PBEsol ΔSCF on r2SCAN+rVV10 geometries predicts that a surface O atom (bonded to H and Si, and to Hf of the adsorbate; donating an H bond to O; 0.1 Å below the adsorbate-free surface's top heavy atom) beside the adsorbed product of the step O-H* + HfI4 → O-HfI3* + HI on α-cristobalite SiO2(101) surface with 4.9 single silanol groups per nm² (surface coverage 0.61 nm⁻²) (remark: its lab check passed, but had no case like this; the product may have lower forms) has an O 1s BE (vs. E_vac of the adsorbate-free surface, one-point calibration to experiment) of 539.04 eV and an O 1s relative binding energy (substrate line set to zero) of 1.09 eV.